First-principles data

[r2SCAN+rVV10] monoclinic Al₂Cu (001) surface in C2/m, 9.0 Å thick (remark: doubtful: it includes the strain energy of another functional's geometry): surface energy per unit area = 0.98 J/m2
[DFT-PBE] NbReS₄, two-dimensional structure: ionization potential (IP) = 5.76 eV